Simulation summary

According to r2SCAN+rVV10, a surface Ru atom (bonded to 9 Ru, and to C and Co of the adsorbate; 0.1 Å above the adsorbate-free surface's top heavy atom; one of 2 alike) beside intact adsorbed CoCp(CO)2 on clean Ru(0001) (adsorbed at an areal density of 0.99/nm²) (remark: at best metastable, as a reacted form is lower) has a smallest bonded Ru–Ru distance of 2.61 Å, a length of the longest ruthenium–ruthenium bond of 2.79 Å, an interatomic distance of the Ru-C bond (substrate to adsorbate) of 2.11 Å and an interatomic distance of the Ru-Co bond (substrate to adsorbate) of 2.62 Å.